HSE06 predicts that barium samarium niobate (space group Fm-3m) (remark: 4f levels left out) has a computed electronic band gap of 4.5 eV.

HSE06 gives Li2Fe2O(PO4)2F (space group P1) a computed electronic band gap of 1.8 eV.

HSE06 gives CsRbCl2F8 (space group I-4) a computed electronic band gap of 5.3 eV.

HSE06 gives La3CoAlS7 (space group P63) a computed electronic band gap of 2.6 eV.

HSE06 predicts that RuTeSe (space group P2_1/c) has a computed electronic band gap of 1.3 eV.

HSE06 predicts that CsCaVS4 (space group P2_1/m) has a computed electronic band gap of 2.4 eV.

HSE06 predicts that Li3AgPu2S6 (space group C2/m) has a computed electronic band gap of 1.0 eV.

HSE06 gives Ag4PuF10 (space group I4/m) a computed electronic band gap of 0.3 eV.

HSE06 predicts that La4AsP3 (space group Cmmm) has a computed electronic band gap of 0.1 eV.

HSE06 gives technetium tetrachloride (space group Pbca) a computed electronic band gap of 2.7 eV.

HSE06 predicts that KCu2VBr8 (space group P-1) has a computed electronic band gap of 0.6 eV.

GW (G0W0 from r²SCAN) gives pyrochlore-type indium disilicate a computed electronic band gap of 4.3 eV.